Calculated properties

ordered W0.5Mo0.5O3, two-dimensional (2D) nanosheet / r2SCAN meta-GGA (remark: doubtful) / ionization potential 8.53 eV
Sn3TeSeS4, sheet / HSE06@PBE (remark: doubtful) / ionization potential 6.51 eV
ordered W0.5Mo0.5S2, two-dimensional (2D) nanosheet / DFT-LDA / ionization potential 6.07 eV
SnO, sheet / GGA-PBEsol / ionization potential 5.51 eV
Pt2SSe3, sheet, on the lattice of Ge2SSe3 / r2SCAN meta-GGA (remark: doubtful) / ionization potential 6.01 eV
ScSbSeTe2, two-dimensional (2D) nanosheet / r2SCAN meta-GGA (remark: doubtful) / ionization potential 5.97 eV
Ge2SeTe, sheet, +1.5% biaxial strain in its plane / vdW-DF-cx (remark: doubtful) / ionization potential 4.62 eV
As4S3Te3, sheet, -1.5% biaxial strain in its plane / r2SCAN meta-GGA (remark: doubtful) / ionization potential 5.92 eV
InGa2TeSe2, two-dimensional (2D) nanosheet, uniaxially strained in-plane by +3%, normal to a shortest lattice vector / GGA-PBEsol (remark: doubtful) / ionization potential 5.14 eV
InGaSSe, sheet, +0.75% biaxial strain in its plane / GGA-PBEsol / ionization potential 5.49 eV
BiSbS3, two-dimensional (2D) nanosheet / r²SCAN+rVV10 / ionization potential 6.06 eV
GeBiSbTe4, sheet, +1.2% biaxial strain in its plane / HLE17 (remark: doubtful) / ionization potential 6.54 eV